Ti₂Pt₂InSb in #122, under biaxial strain of -1.2% in the (001) plane; PBEsol+DMFT; calculated band gap Eg: 0.68 eV
CoPd2 in Cmcm, spins up-up-down-down; OFR2; electronic density of states near the Fermi level (within about 0.4 eV): 1.117 states/eV per atom; highest spin moment of any atom: 2.049 Bohr magnetons; ΔE with respect to the parallel-spin start: 128.5 meV per Co atom
LaPtPd₂Ga₂ in #65, under biaxial strain of -2.4% in the (010) plane; PET-OMat-S (machine-learned potential); strain energy Es: 14.46 meV/atom; mean biaxial stress (tension positive): -5.293 GPa
trigonal GeSb₄Te₇, under +2.25% shear between [112̄0] and [11̄00]; rev-vdW-DF2; strain energy Es: 1.553 meV/atom; shear stress τ: 0.714 GPa
Ni₃Sn₄ in #12, -3.6% [100] uniaxial strain, lateral dimensions fixed; DFT (LDA); calculated band gap Eg: 0.00 eV [lab value: unstrained Ni3Sn4 (C2/m): band gap 0 eV (metallic, no gap)]
SrCu₂SiS₄ in #113; DFT-PBEsol; electronic density of states near the Fermi level (within about 0.4 eV): 0.516 states/eV per atom; E − E(I4̄2m ordering): 296.5 meV/atom
Ti₂VRuN₄ in #187; r2SCAN+D3(BJ)-ATM; electronic density of states near the Fermi level (within about 0.2 eV): 0.307 states/eV per atom
TaRuCo2 in I4/mmm, -1.6% biaxial strain in the (001) plane; DFT-r2SCAN; unit-cell parameter a: 3.647 Å; unit-cell edge length c: 7.521 Å; crystallographic density Dx: 13.27 g/cm3; mean NN distance: 2.579 Å; distance from ruthenium to the closest atom in its first coordination shell: 2.579 Å; largest Ru–ligand distance in the first coordination shell: 2.619 Å
ZrPt₄Au₄ in #139; DFT-r2SCAN; electronic density of states near the Fermi level (within about 0.2 eV): 0.246 states/eV per atom
L12 TiPd₃, under biaxial strain of -1% in the (111) plane; DFT-PBEsol; electronic density of states near the Fermi level (within about 0.2 eV): 0.538 states/eV per atom; average vF: 2.129 10⁵ m/s; strain energy Es: 4.102 meV/atom; mean biaxial stress (tension positive): -4.489 GPa
CoNiAs in #189; MACE-MPA-0 (machine-learned potential); ΔEf: -0.17 eV/atom
SrAg2S2 in I41/amd; DFT-HSE06; mean atomic volume: 24.3 A^3/atom